amorphous HfO2 with 6.7 OH per nm², diethylzinc adsorbed on a full inhibitor layer of aniline (bound by aniline + OH* → C6H6N* + H2O; 4.2 per nm²), 1.19 nm² cell by r2SCAN+rVV10 (remark: one patch of a glass that a learned potential made) -> shortest distance from the molecule's Zn to an inhibitor's C 3.04 Å, elevation of the precursor's Zn above the highest non-hydrogen atom of the undisturbed layer 0.0 Å, net Bader charge of the adsorbed molecule -0.03 e